β-Si₃N₄(0001) functionalized with NH₂ at 6.0/nm² and NH at 6.0/nm², band of the antisymmetric deformation of CH3 bonded to N (mixed with the umbrella of CH3 bonded to N; 8 modes per cell) at the reacting site after the step N-H* + SiMe2(NMe2)2 → N-SiMe(NMe2)2* + CH4, in-plane cell area of 1.5 nm² | r²SCAN+rVV10 (remark: the product may have lower forms) | share of the assigned vibration in the band: 79 %
gaseous Sc(NH2)3⁺, doublet, cation of: triamidoscandium | ωB97X-D3(BJ) | vibrational zero-point energy: 2.006 eV
InGaZnO₄ quenched into the amorphous state at 270 K ps⁻¹, O atom (bonded to 1 In, 1 Ga and 2 Zn; 2.71 Å from the defect) at an O vacancy holding one H (charge +1; as H on metal; the missing O was bonded to 2 In and 2 Zn; nearest metals Zn at 1.7 Å, Zn at 2.0 Å, In at 2.1 Å, In at 3.0 Å and In at 3.5 Å) | HSE06 on r²SCAN geometries (remark: such values missed their lab check; a learned potential made the glass) | nuclear quadrupole coupling constant C_Q of ¹⁷O: 2.63 MHz
Cl at the Σ3 (111)[1-10] symmetric tilt grain boundary in bcc Mo, occupying Mo lattice sites, 2.91 solutes per nm² | r²SCAN + Landauer transport (remark: this method missed its lab check on pure metals' clean boundaries; the solute changed the boundary's structure; may not be converged) | solute-induced increase in specific grain boundary resistance: 0.209 fΩ m² | RA product: 0.996 fΩ m² | average reflection probability R: 54.6 % | Landauer–Büttiker conductance per unit area: 0.5487 ×10¹⁵ S/m²
substitutional Sn on the Mo site next to S vacancy in freestanding 2H-MoS₂ monolayer | HSE06 hybrid DFT (remark: may be a broken-symmetry spin state; such sites, shapes and spins missed their lab check) | spin magnetic moment per supercell, charge state +1: 1 Bohr magnetons
H₂NaPd₃ in Cmmm, r2SCAN-optimized geometry with lattice parameters c < a < b | LAK | average carrier speed at the Fermi level: 6.57 ×10⁵ m/s
isolated system of one neutral hydrogen atom and one neutral rubidium atom, lowest-lying state found, central collision (b = 0), energy in the centre-of-mass frame | scalar-relativistic r²SCAN (remark: not checked against measurements) | minimum approach distance at an energy of 1000 eV: 0.1751 Å | minimum approach distance at an energy of 3000 eV: 0.0918 Å
clean TiN(100), reaction BuPO3H2 → O2P(OH)Bu* + H* (by O-H scission, with the H going to the surface's N; BuPO3H2 = butylphosphonic acid), A = 1.16 nm² per cell | rev-vdW-DF2//r²SCAN+rVV10 (remark: not checked against measurements) | energy of the adsorbed products relative to the separated reactants: -2.26 eV
AlCl3 adsorbed on bare Cu(111), coverage 1.14 per nm², intact | r²SCAN+rVV10 | net atoms-in-molecules (Bader) charge on the adsorbate: -0.01 e | ΔΦ_ads: 0.53 eV
thermal ALD process for Al₃Ti with TiCl₄ as the first precursor and Al(CH₃)₃ as the second reactant on Al-terminated Al₃Ti(110), doses: 10 Pa for 2 s then 100 Pa for 10 s, with 5 s purges | a mean-field microkinetic model on RPBE//rev-vdW-DF2 (worse than guessing on published processes) (remark: this model missed its lab check; saturation is unsure, as dense layers rebuild the surface; no growth of Al3Ti, with solid TiC favoured; that may be false, as this functional puts deposition too far uphill; not yet steady) | net Al atom uptake per ALD cycle at 100 °C: -0.064 atoms/nm² | net Ti atom uptake per ALD cycle at 100 °C: -0.021 atoms/nm²
In-Ga-Zn oxide (amorphous, 1:1:4 metal atomic ratio), In atom (bonded to 6 O at 2.03 to 2.33 Å), melt-quench model no. 3, without defects | LAK on r²SCAN geometries (remark: such values missed their lab check, which had only other elements; a learned potential made the glass) | QCC C_Q for In-115: -308 MHz
the gas-phase dissociation GaHBr2 → GaHBr + Br | ωB97M-V//ωB97X-D3(BJ) (remark: not checked against measurements) | ΔE_diss(0 K): 3.64 eV